Simulation summary

Ca4NSbTe in Cmcm / DFT-PBEsol / electron effective mass m* 0.28 mₑ
hexagonal Rb₂AuCuTe₂ in #187 / SCAN / computed E_gap 0.00 eV
cubic YScAuAg in #216 / DFT-PBEsol / θD from the mean sound velocity 205.3 K
tetragonal VIr, (100) plane strained biaxially by +1% / DFT (r2SCAN) / lattice parameter c 3.676 Å / density 14.60 g/cm^3 / average distance from each atom to its closest neighbor 2.672 Å / shortest Ir–neighbor distance in the first coordination shell 2.672 Å / d_max from Ir to its first coordination shell 2.765 Å / out-of-plane strain normal to (100) -0.630 %; vs lab value: unstrained VIr (tetragonally distorted CsCl type, P4/mmm): a = 2.74, c = 3.68 Å
monoclinic SrCaMgTeO₆ in #8 / DFT (r2SCAN) / a 9.578 Å / length of lattice vector b 5.549 Å / lattice parameter c 5.578 Å / density 5.156 g/cm^3 / average distance from each atom to its closest neighbor 2.035 Å / conventional-cell β 125.3 degrees
rhombohedral CaAgIn₂ in #160 / DFT (r2SCAN) / formation energy from the elements -0.33 eV atom⁻¹
NaLi2V3O6 in Cm / DFT (r2SCAN) (remark: doubtful) / electron effective mass m* 1.22 mₑ
orthorhombic SiCO₄ in #20 / DFT-PBEsol / volume 10.2 Å^3/atom